compound; symmetry; case; theory; remark; result
(001) NbGe surface; P2₁3; 15.3 Å thick layer; r2SCAN; -; density of states within about 0.2 eV of the Fermi level 0.449 states/eV per atom
(100) LiFeO₃ surface; Pnna; 4.8 Å thick layer; HSE06; "not the ground state; doubtful: it includes the strain energy of another functional's geometry"; surface energy 0.97 J/m²
SrIn₂SnO₆; R3; Ca_Sr center, 1 out of 4; mBEEF; doubtful: it includes the strain energy of another functional's geometry; substitution energy -0.29 eV
NiCuAl₃; R3m; -; HSE06; -; computed band gap 0.00 eV
CaPt₃Cu₂; P6/mmm; Caᵢ⁰ center, 36-site supercell; HSE06; -; density of states within about 0.4 eV of the Fermi level 0.282 states/eV per atom
YbCuSb; P63mc; (11-20) surface, 8.9 Å film; PBEsol; 4f levels left out; electron affinity 3.38 eV
Hf4SiC2; P21/m; -; HISS; -; density of states within about 0.4 eV of the Fermi level 0.284 states/eV per atom
ordered Y₃Sc₀.₅In₀.₅N₄; P2/m; Zr_Y center (site 1 of 4), 1 out of 12; LDA; -; "computed widest gap near the Fermi level 0.352 eV; computed gap between filled and empty levels 0.000 eV"